Computed values

## ZrF$_4$(100) in the β phase, top Zr atom (originally bonded to 6 F) carrying 2 OCH3 (the surface has 2 F fewer), 1.54 nm² cell
r2SCAN+rVV10 results
remark: a state may be metastable
Bader partial charge on the zirconium atom: 2.77 e
total Bader charge of the ligands: -1.13 e
outward relaxation of the Zr atom: 0.02 angstrom
shortest Zr–surface bond length: 2.07 angstrom
number of bonds still linking the Zr atom to the surface: 4

## 3C-SiC, zirconium dopant on a silicon site
r2SCAN results
Bader charge of the Zr atom in charge state 0: 2.02 e

## Al$_7$BN$_8$ [Cm], zirconium dopant on an aluminum site, an ordered alloy, on the 4b site with 4 N neighbours at a mean 1.90 Å
r2SCAN results
Bader charge of the Zr atom in charge state +1: 2.30 e
Bader charge of the Zr atom in charge state 0: 1.98 e
Bader charge of the Zr atom in charge state -1: 1.50 e

## ZrF$_4$($\bar{1}$11) in the β phase, top Zr atom (originally bonded to 6 F) carrying 4 hfac (the surface has 4 F fewer), 1.80 nm² cell
r2SCAN+rVV10 results
remark: crowded by its periodic images
Bader partial charge on the zirconium atom: 2.77 e
total Bader charge of the ligands: -2.78 e
outward relaxation of the Zr atom: 3.92 angstrom
number of bonds still linking the Zr atom to the surface: 0.0

## Zr on W's site in free-standing monolayer 2H-WS2
HSE06 results
remark: such sites, shapes and spins missed their lab check
Bader (QTAIM) charge of the Zr atom, q = -1: 1.89 e
total magnetic moment (spin only) in charge state -2: 0.0 μ_B
shortest Zr–S bond length, charge state -2: 2.51 angstrom
Bader (QTAIM) charge of the Zr atom, q = -2: 1.87 e

## alpha-quartz GeO2 [P3121], Zr on Ge's site
r2SCAN results
Bader charge of the Zr atom in charge state +2: 2.66 e
Bader charge of the Zr atom in charge state 0: 2.64 e

## ordered Mg$_{0.125}$Zn$_{0.875}$Se [F$\bar{4}$3m], zirconium dopant on a magnesium site, an ordered alloy
r2SCAN results
Bader charge of the Zr atom in charge state +2: 2.00 e
Bader charge of the Zr atom in charge state +1: 1.74 e
Bader charge of the Zr atom in charge state 0: 1.42 e

## fluorinated m-ZrO$_2$($\bar{1}$11) with 18.0 F/nm², top Zr atom (originally bonded to already come out onto the surface, 6.4 Å from its site, and has 6 F) carrying 3 acac (the surface has 3 F fewer), in a rebuilt form of the surface, 1.33 nm² cell
r2SCAN+rVV10 results
remark: includes a rearrangement of the surface; the surface has many rebuilt forms, and lower ones may exist; the surface is metastable, as it has a lower form
Bader partial charge on the zirconium atom: 2.76 e
total Bader charge of the ligands: -1.75 e
outward relaxation of the Zr atom: -0.17 angstrom
shortest Zr–surface bond length: 2.13 angstrom
number of bonds still linking the Zr atom to the surface: 2

## (Zr_MoV_Se) pair in suspended monolayer 2H-MoSe$_2$
HSE06 results
remark: such sites, shapes and spins missed their lab check
Bader (QTAIM) charge of the Zr atom, q = -1: 1.74 e
total magnetic moment (spin only) in charge state -2: 0.0 μ_B
shortest Zr–Se bond length, charge state -2: 2.62 angstrom
Bader (QTAIM) charge of the Zr atom, q = -2: 1.72 e

## HfSiO4 [I41/amd], Zr on Hf's site
r2SCAN results
Bader charge of the Zr atom in charge state 0: 2.77 e
Bader charge of the Zr atom in charge state -1: 2.32 e

## 2H-WSe2 [P63/mmc], Zr on W's site
r2SCAN+rVV10 results
Bader charge of the Zr atom in charge state -1: 1.75 e
Bader charge of the Zr atom in charge state -2: 1.72 e

## ordered In$_{0.125}$Al$_{0.875}$N [Cm], zirconium dopant on an indium site, an ordered alloy
r2SCAN results
Bader charge of the Zr atom in charge state +1: 2.30 e

## CuAu-ordered GaAlAs2 [P-4m2], Zr on Al's site, an ordered alloy
r2SCAN results
Bader charge of the Zr atom in charge state +1: 1.79 e
Bader charge of the Zr atom in charge state 0: 1.61 e

## ferroelectric LiNbO3 [R3c], Zr on Nb's site
r2SCAN results
Bader charge of the Zr atom in charge state +3: 2.64 e
Bader charge of the Zr atom in charge state -1: 2.67 e

## YAl3N4 [Cm], Zr on Y's site, an ordered alloy
r2SCAN results
Bader charge of the Zr atom in charge state +1: 2.25 e